Computed values

At the r2SCAN+rVV10 level, a GaN(110) [F-43m]/Ag2MoO4(110) [Fd-3m] junction shows a work of separation of 1.44 J/m², a shortest distance across of 1.88 Å and an interface dipole of -0.43 eV.
According to r2SCAN+rVV10, Cmcm LaRh(010) on P42/mnm CrO2(100) has a work of separation of 3.11 J/m², a shortest distance across of 2.33 Å and a contact potential of -3.57 eV.
According to r2SCAN+rVV10, the Sb(0001)–HfGeO4(001) interface (remark: this method failed a lab check: a work of adhesion's change between two substrates) has a work of separation of 0.33 J/m², a work of adhesion (at most twice the metal's surface energy) of 0.33 J/m² and a contact angle of 84 degrees.
According to r2SCAN+rVV10, the Ru(0001)–B-terminated W2B(001) interface has a spacing of 1.59 Å.
According to r2SCAN+rVV10 with HSE06 band edges, the Bi2Se3O10(110) [C2/c]/Se(10-10) [P3121] interface has a valence offset (film less substrate) of -2.09 eV.
According to DFT (r2SCAN), SiGe(110) contacted by In has an interface energy of 0.48 J/m².
At the r2SCAN+rVV10 with HSE06 band edges level, I-42d CaGeN2(101) on Cmcm TlI(010) shows a valence offset (film less substrate) of -0.42 eV.
According to r2SCAN+rVV10, a Sr2Nb2O7(010) [Cmc21]/AlInP2(100) [P-4m2] [zincblende (110)] junction has a work of separation of 1.25 J/m², a shortest distance across of 1.88 Å and an interface dipole of -2.02 eV.
According to r2SCAN with hybrid band edges, amorphous Pr0.7La0.3O0.91N0.39 on a GaN substrate (remark: a learned potential made the glass; this method failed a lab check: barrier for electrons; 4f levels left out) has an electron barrier of 0.372 eV.
According to DFT (r2SCAN), C in place of As at the interface of Au(001) on GaAs(001) (0.78×10¹⁴ per cm²) (remark: an idealized interface; this method failed its lab check on Si and Ge) has a segregation energy (from the interior of GaAs) of -0.41 eV and a shift of the electron barrier (doped less clean) of 0.05 eV.
According to DFT (r2SCAN), β-Ga2O3(100) contacted by YZn has an interface energy of -5.11 J/m².
According to r2SCAN+rVV10 with HSE06 band edges, the MgAl2Se4(0001) [R-3m]/BaO2H2(001) [P21/c] interface has a valence offset (film less substrate) of 0.64 eV and a conduction offset (film less substrate) of -3.88 eV.
According to r2SCAN with HSE06 band edges, β-Ga2O3(001) contacted by Mg (remark: this method failed its lab check) has an electron barrier of -0.05 eV and a hole barrier of 4.23 eV.
According to r2SCAN+rVV10, F-43m SiC(110) on F-43m GaN(110) has a valence offset (film less substrate) of 0.57 eV. Measurements on the interface of SiC with GaN find a valence band offset of 1.02 eV (in size, on 6H-SiC, type-II).
According to r2SCAN+rVV10, Pm-3n Mo3Ga(100) on Pnnm Ti2Se(100) has a work of separation of 3.40 J/m², a shortest distance across of 2.38 Å and a contact potential of 0.12 eV.
According to r2SCAN+rVV10 with HSE06 band edges, a vertical MoSTe/MoTeSe heterostructure of monolayers (remark: this method failed a lab check: barrier for holes) has a hole barrier from the lower sheet into the upper of -0.929 eV.